First-principles data

Task: estimate the HSE06 result for a regular bond between Si and O near the interface of HfO2/SiO2 on Si0.75Ge0.25(001) under strain to Si (1.7 Å into the amorphous SiO2 from interface 1, the upper (001) face of Si0.75Ge0.25 against SiO2, total charge 0, reaction: among the atoms of Si-O + H2, a step that breaks Hf-H and H-H and forms O-H and Si-H) (remark: one path at one site in one model; a more direct path may be much lower; not checked against measurements).
Answer: energy of the transition state relative to the neutral site alone and H2 in the gas 2.71 eV

Task: estimate the r2SCAN result for a regular Al-O bond near the interface of SiO2 on the polar faces of Al0.25Ga0.75N (0.1 Å into the amorphous SiO2 from interface 1, the metal face, (0001), of Al0.25Ga0.75N against SiO2, total charge 0, reaction: Al-O + H2 → Al-H + H-O) (remark: one path at one site in one model; not checked against measurements).
Answer: energy of the transition state relative to the neutral site alone and H2 in the gas 0.75 eV and energy of the final state relative to the neutral site alone and H2 in the gas 0.69 eV

Q: What does HISS give for a regular Si-O bond near the interface of HfO2/nitrided SiO2 on Si(001) (1.4 Å into the amorphous SiO2 from interface 2, the first interface of SiO2 with HfO2, total charge 0, reaction: Si-O + H2 → Si-H + H-O) (remark: one path at one site in one model; an end point may not be fully relaxed; not checked against measurements)?
A: The energy of the transition state relative to the neutral site alone and H2 in the gas is 2.33 eV and the energy of the final state relative to the neutral site alone and H2 in the gas is 1.73 eV.

Task: estimate the r2SCAN+rVV10 result for an S vacancy near the interface of amorphous HfO2 on monolayer MoS2 (1.5 Å into the monolayer MoS2 from interface 2, total charge 0, reaction: the S vacancy + H2 → 2 H on its cations) (remark: one path at one site in one model; a lower spin state wasn't relaxed; not checked against measurements).
Answer: energy of the transition state relative to the neutral site alone and H2 in the gas 0.67 eV

Task: estimate the RPBE result for V_O defect in the interface region of a-La2O3 on a-HfO2 (0.5 Å into the amorphous La2O3 from interface 1, total charge 0, reaction: the O vacancy + H2 → 2 H on its cations) (remark: one path at one site in one model; the H2 is bound to the site; a doubtful saddle; no saddle lies above both ends; not checked against measurements).
Answer: energy of the transition state relative to the neutral site alone and H2 in the gas 0.71 eV